First-principles data

| Crystal | Symmetry | Functional | Result |
|---|---|---|---|
| MnFe2Ni | P4mm, #99 | MEAM (force field) | stiffness matrix element C44 72.07 GPa; Poisson's ratio (Voigt–Reuss–Hill average) 0.358; vL (polycrystal) 5.429 km s⁻¹; shear sound speed (polycrystalline) 2.555 km s⁻¹; Debye temperature from elastic constants 376.5 K |
| ZrFeGa | P-62m, #189 | MACE-MPA-0 (machine-learned potential) | stiffness matrix element C44 67.45 GPa; highest phonon frequency at q = 0 for the cell used in the calculation 201.0 cm^-1; Poisson's ratio (Voigt–Reuss–Hill average) 0.321; vL (polycrystal) 4.963 km s⁻¹; shear sound speed (polycrystalline) 2.547 km s⁻¹; Debye temperature from elastic constants 338.6 K |
| KSrBi | P63/mmc, #194 | PBEsol | stiffness matrix element C44 17.98 GPa; Poisson's ratio (Voigt–Reuss–Hill average) 0.234; vL (polycrystal) 2.940 km s⁻¹; shear sound speed (polycrystalline) 1.733 km s⁻¹; Debye temperature from elastic constants 173.2 K |
| Sc4PdNi2Zn | R-3m | PET-OMat-S (machine-learned potential) | stiffness matrix element C44 28.59 GPa; Poisson's ratio (Voigt–Reuss–Hill average) 0.348; vL (polycrystal) 5.000 km s⁻¹; shear sound speed (polycrystalline) 2.411 km s⁻¹; Debye temperature from elastic constants 312.9 K |
| NiAs-type magnesium telluride | P63/mmc, #194 | MACE-MPA-0 (machine-learned potential) | stiffness matrix element C44 18.57 GPa; Poisson's ratio (Voigt–Reuss–Hill average) 0.300; vL (polycrystal) 4.062 km s⁻¹; shear sound speed (polycrystalline) 2.169 km s⁻¹; Debye temperature from elastic constants 241.7 K |
| Fe2ZnAl | I-4m2 | PET-OMat-S (machine-learned potential) | stiffness matrix element C44 79.23 GPa; Poisson's ratio (Voigt–Reuss–Hill average) 0.335 |
| Ir3Cu2 | R-3m, #166 | MACE-MPA-0 (machine-learned potential) | stiffness matrix element C44 82.77 GPa; Poisson's ratio (Voigt–Reuss–Hill average) 0.314; vL (polycrystal) 4.980 km s⁻¹; shear sound speed (polycrystalline) 2.592 km s⁻¹; Debye temperature from elastic constants 361.3 K |
| HgZn4SeTe4 | R3m | PET-OMat-S+D3(BJ) (machine-learned potential) | stiffness matrix element C44 17.61 GPa; Poisson's ratio (Voigt–Reuss–Hill average) 0.318; vL (polycrystal) 3.443 km s⁻¹; shear sound speed (polycrystalline) 1.777 km s⁻¹; Debye temperature from elastic constants 194.2 K |